DFT results

[optB88-vdW//rev-vdW-DF2] Si3H8_ads + Br_ads → SiH3SiH2SiH2_ads + HBr_ads on the Si-terminated tetragonal MoSi2(112) surface pre-covered by 6.5 bromine atoms per square nanometre, surface cell area 1.24 nm² (remark: not checked against measurements; the surface itself rearranges; the layer rearranges into a higher form than its reference, and a lower one may exist; the layer has a lower arrangement that the search missed): reaction energy with each species adsorbed separately = 1.05 eV
[r2SCAN+rVV10] t-HfO2 (001) slab in vacuum (P42/nmc, 6 cation layers), indices for (a, b, c) = (3.6, 3.6, 5.2) Å, 4 H2O(ads) per 25 Å² on each side (remark: this method missed its lab check; it may have no barrier to the lower form; only metastable): E_surf (mean of both faces, relative to the crystal and free H2O at 0 K) = -0.9 J m⁻²
[HISS] BN in F-43m, N on B's site, net spin 0 μB at charge 0 and 1 μB at charge -1 (remark: a lower electronic state was found; from an extrapolated curve; such barriers missed their lab check, and real ones can be far lower): Marcus barrier for conduction-band electron capture by the 0 charge state = 0.18 eV, Marcus-theory energy barrier to hole capture, initial charge -1 = 0.76 eV
[DD-r2SCAN + one-dimensional multiphonon theory with HSE06 coupling] 4H-SiC in P63mc, S on C's site next to a vacancy of C, on the hexagonal site of C and the hexagonal site of C, net spin 1 μB at charge +1 and 0 μB at charge 0 (remark: other routes probably dominate; such values missed their lab check badly, and real capture can be far faster): electron capture cross section by direct multiphonon emission at 300 K for the defect in charge state +1 = 1.8e-18 cm², hole capture cross section by direct multiphonon emission at 300 K for the defect in charge state 0 = 3.3e-21 cm²